Calculated properties

Crystal; Symmetry; Case; Method; Calculated band gap [eV]
Al2PSb; P3m1, trigonal; in the unit cell of Ga2PSb; HSE12s; 0.9